Calculated properties

At the RPBE//rev-vdW-DF2 level, CH3C(CH2)(CH3)N(ads) → CH3C(CH3)N(ads) + CH2(ads) on Mo(110) (remark: not checked against measurements) shows an energy of reaction with all species adsorbed separately of -0.23 eV.
At the RPBE//rev-vdW-DF2 level, the surface step RuF* + H* → Ru* + HF* on a Ru(0001) surface (remark: this method puts whole depositions too far uphill) shows an energy of reaction with all species adsorbed separately of 1.49 eV.
According to HSE06-D3(BJ)//r2SCAN+rVV10, the reaction O-H* + Ru(dmbd)(CO)3 → O-Ru(CO)3(dmbd·H)* (Ru(dmbd)(CO)3 = tricarbonyl(2,3-dimethylbutadiene)ruthenium) at a full inhibitor layer of (dimethylamino)trimethylsilane (bound by SiMe3(NMe2) + H* → SiC3H9* + C2H7N; 0.7 per nm²) on methylated amorphous SiO2 (a model of SiOCH), with 2.8 Si-CH3 and 1.4 OH per nm² (1.45 nm² cell) (remark: not checked against measurements; one patch of a glass that a learned potential made; the slab may have a lower form) has a reaction energy from the separated reactants to the adsorbed products of 0.25 eV.